DFT results

compound, case, method, remark, charge-transition level (0/-1) above the valence band edge of bixbyite In₂O₃ [eV]
interstitial H near the interface of amorphous Al2O3 on bixbyite In2O3(001), "1.2 Å into the amorphous Al2O3 from interface 1, bonded to 1 O at charge +1, bonded to 2 In at charge -1", TASK, one site in one model; a metastable level in HSE06; its depth differs with its charge; the same calculation in HSE06 missed its lab check, 1.07